DFT results

formula, space group, case, theory, result, experiment
Al2CO, Pmc21, -, SCAN, magnetization M 0.00 μB/atom, -
(131) discandium trisulfide surface, "C2/m, no. 12", -, r2SCAN+rVV10, ionization potential (IP) 5.90 eV, -
Bi2AlO5, "P1, no. 1", no spin, r2SCAN+U+rVV10, density ρ 8.41 g/cm³, -
ilmenite-type sodium metaniobate, "R-3, no. 148", -, G0W0@r2SCAN, "calculated direct–fundamental quasiparticle gap difference (G₀W₀, electron–hole interaction neglected) 0.00 eV", -
Pt2IrO6, "P-31m, no. 162", -, r2SCAN+rVV10, average volume per atom 11.4 Å3/atom, -
Sc2VTe5, C2/m, -, HSE06+D3, E_form -1.06 eV atom⁻¹, -
Sr2Nb2O5, "I4/mmm, no. 139", -, r2SCAN, density ρ 5.73 g/cm³; energy relative to competing phases 62 meV per atom; E_coh 6.26 eV atom⁻¹; total density of states (TDOS) at E_F 0.29 per eV per atom, -
AgTaSb2S6, "Pbcn, no. 60", -, r2SCAN+rVV10, calculated bandgap energy 1.01 eV, -
iron monoxide, "C2/c, no. 15", -, r2SCAN+U, density ρ 5.79 g/cm³; energy relative to competing phases 14 meV per atom, "FeO (wüstite, Fm-3m): density 5.7 g/cm³"
(31-2) Sn2Ge surface, "C2/m, no. 12", -, r2SCAN, γ_surf 0.76 J m-2, -
LiSrP, P63/mmc, -, r2SCAN, E_form -1.16 eV atom⁻¹, -
Ba4Ni2ScRuO12, R3m, (11-20) surface, r2SCAN+U, γ_surf 1.03 J m-2, -
Lu2SnO4, "Immm, no. 71", -, r2SCAN+rVV10, density ρ 8.46 g/cm³; energy relative to competing phases 207 meV per atom; E_coh 6.45 eV atom⁻¹, -
Ga3RhO6, "R3, no. 146", -, r2SCAN+rVV10, density ρ 6.86 g/cm³; energy relative to competing phases 31 meV per atom; E_coh 4.98 eV atom⁻¹, -
ZrFe4Si2, "P4_2/mnm, no. 136", -, PBEsol, density ρ 7.12 g/cm³; energy relative to competing phases 17 meV per atom; total density of states (TDOS) at E_F 0.53 per eV per atom, density 6.63 g/cm³
Fe2In3GaO9, Cmcm, -, r2SCAN+U+rVV10, bulk modulus K 196 GPa, -
Ti2WPt, "Fm-3m, no. 225", -, r2SCAN, bulk modulus K 214 GPa, -
Cu3SnO5, Pna21, -, r2SCAN+U, magnetization M 0.00 μB/atom, -
Sr3Al5P, "Pmmn, no. 59", -, "PET-MAD, harmonic, on a structure that the potential relaxed and DFT didn't", "wavenumber of the lowest-lying q = 0 optical phonon computed with an ML potential (negative for an unstable mode) 20 cm⁻¹; ω_max(Γ) (MLIP, no LO-TO splitting) 375 cm⁻¹; phonon ω_min over cell-doubling q (ML potential, < 0 if imaginary) 9 cm⁻¹; largest imaginary phonon frequency from a machine-learning potential (given as negative, 0 if none) 0 cm⁻¹; highest phonon frequency from a machine-learned interatomic potential 380 cm⁻¹; ⟨ω_ph⟩ (ML potential) 185 cm⁻¹", -
AgMnSbO4F2, P21/c, -, r2SCAN+U+rVV10, average volume per atom 11.3 Å3/atom, -
Ti2GeO5, "P2_1/c, no. 14", -, r2SCAN+U, average volume per atom 11.8 Å3/atom, -
Ti7B3, P63mc, -, r2SCAN, density ρ 4.56 g/cm³; energy relative to competing phases 106 meV per atom; E_coh 5.57 eV atom⁻¹; total density of states (TDOS) at E_F 0.45 per eV per atom, -
TaVFe2SnSb, "P-4m2, no. 115", -, r2SCAN, magnetization M 0.17 μB/atom, -
Ti2SiN4, "Pm, no. 6", -, r2SCAN, magnetization M 0.00 μB/atom, -